DFT results

We ran RPBE//rev-vdW-DF2 on CH₃CH(CH₃)OH(ad) → CH₃CH(CH₃)O(ad) + H(ad) on EtCp/Ru(0001) (EtCp precoverage 1.9 × 10¹⁴ cm⁻²) (surface cell area 1.59 nm²) (remark: the clean surface's cell may differ in width) and found that its ΔETS relative to the clean surface (gas-phase reference for both) is 0.13 eV.
We ran rev-vdW-DF2 on CH₄* dissociation to CH₃* + H* on C/Mo(321) with 5.4 C atoms/nm² (surface cell area 1.11 nm²) (remark: this method missed its lab check on clean surfaces' barriers; the layer has a lower arrangement that the search missed; the surface itself rearranges; counts from the reactant's rearranged layer; it binds differently on the clean surface) and found that its ΔETS relative to the clean surface (gas-phase reference for both) is -0.31 eV.